First-principles data

Measurements on Ti (P63/mmc) find a mean surface energy of 1.7 J/m². LDA gives the (11-20) surface of Ti (space group R-3m) (4.3 Å film) (remark: doubtful: it includes the strain energy of another functional's geometry) a surface energy σ of 2.16 J/m².
PBEsol gives Hf₂Nb₂C₃ (space group C2/m, No. 12) a volume of 13.1 Å3/atom.
r2SCAN predicts that the (110) surface plane of InNiGe (space group F-43m, No. 216) (8.4 Å slab) has a mean density of states in a window of roughly ±0.2 eV centred on EF of 0.603 states/eV per atom.
r2SCAN predicts that the point defect K_La (3-fold site) in La₅Pt₂Sn (space group Fmmm, No. 69) (1-in-20 replacement) has a substitution energy of 1.41 eV.